Calculated properties

hexagonal Laves phase MgCo2
functional: DFT-r2SCAN
cobalt 3d density of states at the Fermi energy per eV per cobalt atom: 0.92

ordered Hf0.8Ti0.2C in I4/m
functional: DFT-r2SCAN
CIELAB lightness: 72
CIE 1976 a* coordinate: 1
b*: 3
C*: 3

LiVO2 in C2/m
functional: r²SCAN+U shifted to the HSE06 gap
calculated optical absorption onset relative to Eg: 0.63 eV
photon energy at which the direct absorption coefficient reaches 10 μm⁻¹: 3.01 eV
direct absorption coefficient at 589 nm: 0.00 per μm
η_max of an ideal 0.5 μm thick solar cell (direct transitions only): 3.3 %

La4Ru2Cu in Cm
functional: DFT-r2SCAN
ρλ along the worst axis: 33.0 ×10⁻¹⁶ Ω m²

Cu3Au3Al2 in Pmmm
functional: DFT-r2SCAN
bandgap calculated with spin–orbit coupling (SOC): 0.00 eV

BaAg2Sn2 in C2/m
functional: DFT-r2SCAN
plasma frequency: 5.16 eV
RMS Fermi velocity: 8.83 ×10⁵ m/s
figure of merit ρ0λ: 16.7 ×10⁻¹⁶ Ω m²
ωp,min: 4.65 eV
largest principal plasma frequency: 6.04 eV
product of resistivity and electron mean free path along the most favourable axis: 13.4 ×10⁻¹⁶ Ω m²

Sr2OBr2 in Ibam
functional: DFT-HSE06
calculated Eg: 4.8 eV

Li2MnRhO6 in C2
functional: DFT-r2SCAN
b-axis hole mass mh,b: 1.4 m0
hole effective mass along the a axis: 1.6 m0

TiGeO3 in R-3
functional: r²SCAN+U+rVV10 shifted to the HSE06 gap
calculated optical absorption onset relative to Eg: 0.48 eV
photon energy at which the direct absorption coefficient reaches 10 μm⁻¹: 3.01 eV
direct absorption coefficient at 589 nm: 0.00 per μm
η_max of an ideal 0.5 μm thick solar cell (direct transitions only): 11.7 %

BaInAlF6 in P3m1
functional: DFT-r2SCAN
number of electrons in occupied 3p states per Al atom: 0.5
normalized first moment of the occupied Al 3p projected density of states about the VBM: -5.90 eV
number of electrons in occupied 2p states per F atom: 5.7
normalized first moment of the occupied F 2p projected density of states about the VBM: -4.58 eV

Au2AgIn in I-4m2
functional: DFT-r2SCAN
average interband dielectric loss factor ε″ over the 800–2500 nm band: 42

Rb2MnGeBr6 in Fm-3m
functional: r²SCAN+U+rVV10
effective mass of electrons: 0.36 m0